Calculated properties

ZnSiBi2 in P4/mmm by DFT (LDA) (remark: doubtful) -> average electron speed at the Fermi level 9.434 10⁵ m/s